formula  space group  functional  mixing enthalpy with respect to R3m SnCSi6 and R3m PbCSi6 [meV/atom]
rhombohedral PbSnC2Si12  R3m, #160  DFT-PBE  0.282